Calculated properties

Compound, Case, Functional, Remark, ΔEB(O 1s) relative to the mean defect-free o-Hf0.5Zr0.5O2 line at 3–5.5 Å from the metal [eV], Initial-state part of the O 1s shift (relative to the mean line 3 to 5.5 Å from the metal in the orthorhombic Hf0.5Zr0.5O2 without the defect) [eV], Final-state (screening) part of the O 1s shift (relative to the mean line 3 to 5.5 Å from the metal in the orthorhombic Hf0.5Zr0.5O2 without the defect) [eV]
W(001)/o-Hf0.5Zr0.5O2/W(001) capacitor, "O atom (bonded to 2 Zr at 2.17 to 2.28 Å, 1 Hf at 2.21 Å and 1 La at 2.54 Å; bonded to the added La; 4.0 Å into the orthorhombic Hf0.5Zr0.5O2 from the electrode's outer plane that the polarization points towards) at La on Hf's site (2.4 Å into the orthorhombic Hf0.5Zr0.5O2 from the electrode's outer plane that the polarization points towards) in a stack", PBEsol ΔSCF on r2SCAN geometries, atoms' shifts narrowly missed their lab check; one small model of the interface; the shift's zero is unsure by a few tenths of an eV, -0.19, 0.10, -0.29